At the r2SCAN level, Ru diffusion along the Σ5 (210)[001] symmetric tilt grain boundary in fcc Ir (remark: this method missed its lab check; not relaxed in its magnetic state) shows a segregation energy from its most stable site in bulk Ir (negative if bound) of -0.02 eV.